Calculated properties

Li3Cu3Mn2O10 [C2/m] | r²SCAN+U | maximum local magnetic moment 2.65 μ_B | μ_0M_s 0.00 T | ferromagnetic stabilization energy relative to the lowest competing magnetic order -47 meV per magnetic atom
tetragonal MgLaSi [P4/nmm] | GGA-PBE | maximum local magnetic moment 0.23 μ_B | μ_0M_s 0.10 T | magnitude of the spin polarization at the Fermi level 42 % | ferromagnetic stabilization energy relative to the lowest competing magnetic order 10 meV per magnetic atom
monoclinic MnOCl2·2H2O [C2/m] | r²SCAN+rVV10 | maximum local magnetic moment 2.15 μ_B | μ_0M_s 0.00 T | ferromagnetic stabilization energy relative to the lowest competing magnetic order -240 meV per magnetic atom
CrTiO4 [I-4m2] | r²SCAN+rVV10 (remark: the magnetic order is undecided) | maximum local magnetic moment 1.75 μ_B | μ_0M_s 0.36 T | magnitude of the spin polarization at the Fermi level 100 % | ferromagnetic stabilization energy relative to the lowest competing magnetic order 1.3 meV per magnetic atom